DFT results

Q: What does DD-r²SCANH give for F6 N1 O2 Sb1 in Cmmm?
A: The E<sub>onset</sub> (α = 10 μm⁻¹) is 10.68 eV, the spectral reflectance at 589 nm is 2.538 %, the n(589 nm) is 1.379, the extinction coefficient at 589 nm is 0.000, the n(193 nm) is 1.427 and the extinction coefficient at 193 nm is 0.000.

Task: estimate the DFT-HSE06 result for NaSc2NbO6 in R3.
Answer: E<sub>onset</sub> (α = 10 μm⁻¹) 5.581 eV, spectral reflectance at 589 nm 10.76 %, n(589 nm) 1.976, extinction coefficient at 589 nm 0.000, n(193 nm) 2.585 and extinction coefficient at 193 nm 0.649

Q: What does HSE06+D3(BJ) give for CH6N3O4Re in P-1 (at 2 GPa)?
A: The E<sub>onset</sub> (α = 10 μm⁻¹) is 5.557 eV, the spectral reflectance at 589 nm is 9.400 %, the n(589 nm) is 1.884, the extinction coefficient at 589 nm is 0.000, the n(193 nm) is 1.682 and the extinction coefficient at 193 nm is 1.047.

Task: estimate the DFT-HSE06 result for As1 H1 Sr1 in R3m (-0.75% (0001) biaxial strain).
Answer: E<sub>onset</sub> (α = 10 μm⁻¹) 2.564 eV, spectral reflectance at 589 nm 22.68 %, n(589 nm) 2.819, extinction coefficient at 589 nm 0.001, n(193 nm) 2.333 and extinction coefficient at 193 nm 1.415

Task: estimate the rev-vdW-DF2 result for Kr in R-3m.
Answer: E<sub>onset</sub> (α = 10 μm⁻¹) 7.676 eV, spectral reflectance at 589 nm 3.904 %, n(589 nm) 1.492, extinction coefficient at 589 nm 0.000, n(193 nm) 1.667 and extinction coefficient at 193 nm 0.000
When Kr (solid, Fm-3m) is measured, the refractive index is 1.346 (at 546.1 nm, solid at the triple point).

Task: estimate the r²SCAN+D3(BJ) result for carbon disulfide in Cmce.
Answer: E<sub>onset</sub> (α = 10 μm⁻¹) 3.387 eV, spectral reflectance at 589 nm 16.90 %, n(589 nm) 2.396, extinction coefficient at 589 nm 0.000, n(193 nm) 1.242 and extinction coefficient at 193 nm 0.048

Task: estimate the HSE03 result for Gd2TaNbO8 in P2.
Answer: E<sub>onset</sub> (α = 10 μm⁻¹) 5.641 eV, spectral reflectance at 589 nm 14.06 %, n(589 nm) 2.200, extinction coefficient at 589 nm 0.000, n(193 nm) 2.948 and extinction coefficient at 193 nm 0.802

Task: estimate the r²SCAN+D3(BJ) result for Cl3 Si1 in R-3 (at a pressure of 0.5 GPa).
Answer: E<sub>onset</sub> (α = 10 μm⁻¹) 5.694 eV, spectral reflectance at 589 nm 8.056 %, n(589 nm) 1.793, extinction coefficient at 589 nm 0.000, n(193 nm) 1.926 and extinction coefficient at 193 nm 0.449